DFT results

Compound & Space group & System & Method & Remark & Net magnetic moment [μB/atom] \\
\hline
Hf2 Mn3 Mo1 & R$\bar{3}$m & - & SCAN & doubtful & 0.7 \\
Co1 Cu3 Ni1 & Cm & [001]–[010] shear strain: +3.6% & DFT (r2SCAN) & - & 0.5 \\